Cd2MgSSe2 (space group Cmc21), (100) slab, 6.3 Å film by DFT-HSE06 -> conduction band minimum below the vacuum level 3.59 eV
Ti2Si2MoC5 (space group R3m), Sb_Si (site 2 of 2), 1 in 8 by DFT-PBEsol -> substitutional energy 2.44 eV
ZnCsAs (space group C2/m), (010) slab, 6.3 Å film by DFT-r2SCAN -> theoretical lowest direct band-gap energy E_dir 1.078 eV
Zr3Hf3GeSi2 (space group P-62m) by AM05 (remark: doubtful: it includes the strain energy of another functional's geometry) -> ΔH_f -0.70 eV/atom
RuCrNb2N2 (space group P4mm), (110) slab, 6.4 Å film by DFT-HSE06 -> theoretical E_g 0.00 eV
W2SeTe3 (space group P-6m2), neutral Va_Se, 48-atom cell, from the pure elements by rev-vdW-DF2 (remark: doubtful: it includes the strain energy of another functional's geometry) -> formation energy 3.80 eV
InBiSe3 (space group Pnma) by DFT-HSE06 -> unit cell dimension a 9.888 angstrom, b 4.110 angstrom, length of lattice vector c 14.05 angstrom, density ρ 6.524 g/cm³, mean distance to the closest neighbouring atom 2.682 angstrom, minimum interatomic distance 2.668 angstrom
Pt2Y3Si3 (space group Cmcm) by r2SCAN+SOC -> near-Fermi-level density of states (DOS, window half-width ≈ 0.4 eV) 0.336 states/eV per atom
Zn2Pt2Ba (space group I4/mmm), (100) slab, 8.6 Å film by MACE-MPA-0 (machine-learned potential) -> surface energy γ 0.80 J m-2
Pd3Sc3Mg2 (space group P63/mcm), neutral Pd_Sc, 32-atom cell, from the pure elements by DFT-HSE06 (remark: doubtful: it includes the strain energy of another functional's geometry) -> formation energy 0.11 eV
Y2H2BrI3 (space group P3m1), neutral Va_Y (site 1 of 2), 32-atom cell by TASK (remark: doubtful: the moment doesn't fit the electron count, so bands are partly filled on this k-mesh) -> theoretical width of the largest electronic gap close to E_F 3.610 eV, theoretical E_LUMO − E_HOMO 0.000 eV
Zr2CoNi3Si4 (space group P-4m2), neutral Ni-on-Co antisite, 40-atom cell, from the pure elements by DFT-PBEsol -> formation energy -0.05 eV
Pb7SSe4Te2 (space group C2/m), neutral Li_i, 42-atom cell by DFT-HSE06 -> theoretical width of the largest electronic gap close to E_F 0.825 eV, theoretical E_LUMO − E_HOMO 0.000 eV
K2Mg2Si2O7 (space group P-31m) by sX-LDA -> theoretical E_g 6.67 eV
Pt3In (space group P63/mmc) by DFT-r2SCAN -> near-Fermi-level density of states (DOS, window half-width ≈ 0.2 eV) 0.820 states/eV per atom
Cd3Mg2Se2Te3 (space group Imm2), (100) slab, 8.9 Å film by DFT (LDA) (remark: doubtful: the cells may differ in a second way, such as a distortion that only some of them made, so their differences needn't come from the stated change) -> theoretical lowest direct band-gap energy E_dir 1.603 eV
AlPtTcTi (space group F-43m) by DFT-HSE06 -> theoretical width of the largest electronic gap close to E_F 0.736 eV, theoretical E_LUMO − E_HOMO 0.736 eV
HgCd2SeTe2 (space group P3m1), Sb_Se (site 1 of 2), 1 in 6 by PET-OMAD-S (machine-learned potential) -> substitutional energy 1.67 eV
Au2BaSiS3Se (space group P1), Mg_Au (next to 2 S), 25% Mg by LAK -> theoretical width of the largest electronic gap close to E_F 1.155 eV, theoretical E_LUMO − E_HOMO 0.000 eV
W3Nb5 (space group P4/mmm), (110) slab, 9.1 Å film by rev-vdW-DF2 -> near-Fermi-level density of states (DOS, window half-width ≈ 0.2 eV) 0.990 states/eV per atom
V2CaO5 (space group P21/m), Bi_Ca, 1 in 4 by DFT-HSE06 -> theoretical width of the largest electronic gap close to E_F 2.300 eV, theoretical E_LUMO − E_HOMO 0.000 eV
PdFe4Hf5 (space group P4/mmm) by HLE17 -> near-Fermi-level density of states (DOS, window half-width ≈ 0.2 eV) 0.487 states/eV per atom
LN-type zinc metastannate, Ru_Sn, 1 in 8 by DFT-HSE06 -> theoretical E_LUMO − E_HOMO 2.113 eV, net spin magnetization integrated over the cell 2 μ_B, maximum atom-resolved spin moment 1.620 μ_B
Cu3Sr, (11-20) slab, about 10 Å thick by DFT-r2SCAN (remark: doubtful) -> near-Fermi-level density of states (DOS, window half-width ≈ 0.2 eV) 0.497 states/eV per atom